Simulation summary

crystal, symmetry, theory, result
Ba2Au4Zn3Ge, P-4m2, DFT (r2SCAN), occupation n_4s per Ge atom 1.7; occupied Ge 4s band center relative to the Fermi level -8.34 eV; occupation n_4p per Ge atom 3.5; occupied Ge 4p band center relative to the Fermi level -2.88 eV
Ca5AuSi2, "I4/mcm, #140", DFT (r2SCAN), occupation n_5d per Au atom 9.9; occupied Au 5d band center relative to the Fermi level -4.51 eV; occupation n_3p per Si atom 4.0; occupied Si 3p band center relative to the Fermi level -1.87 eV